Simulation summary

We ran PBE0-D3(BJ)/SMD//B3LYP-D4 on Al–P bond cleavage in AlCl₂(H₂O)-PH₂ (a cluster model of AlP) by H₃PO₄ in aqueous solution (3 additional explicit water molecules, 1 M etchant, pathway in which the metal first binds the incoming group) (remark: this method missed its lab check; the vibrations don't confirm a saddle; the metal has fewer neighbors than in many solids, so may react far more easily than its film; the metal may hold too few waters; ωB97M-V's barriers on metals are below measured ones) and found that its Gibbs energy of activation at 25 °C taken as the largest increase from the reactants or any preceding minimum is 38.5 kJ/mol and its per-bond log10 TST rate (rate in s⁻¹) for 1 M etchant at T = 25 °C is 6.0.

When Nb substituting for Rh at the Σ3 (111)[1-10] symmetric tilt grain boundary in CsCl-type RhAl (substituting on the most open Rh site, one solute atom per 0.61 nm²) is calculated with r2SCAN (remark: not checked against measurements), the energy change on moving the solute from a substitutional site in bulk RhAl to the segregation site is -1.62 eV.